Calculated properties

PBEsol gives the (11-20) surface plane of rhombohedral CSi3 in R3m, no. 160 (6.8 Å thin film) an E_surf of 1.13 J/m2.